PET-OMat-S (machine-learned potential) gives orthorhombic Mg3Cd2Zn3Se8 (space group Cmm2) a formation energy of -0.88 eV per atom. DFT (LDA) predicts that tetragonal BaCaTi2O6 (space group P4/mmm) (in the BaCaHf2O6 lattice) has a computed band gap of 1.48 eV. DFT-PBE gives mu-Nb6Fe7 (space group R-3m) (+2% biaxial strain in the (0001) plane) a volume of 14.3 Å³ per atom. rev-vdW-DF2 predicts that CoNiGeSi (space group Pmn21) (-0.75% uniaxial strain along [100]) has a density of states within about 0.2 eV of the Fermi level of 0.376 states/eV per atom.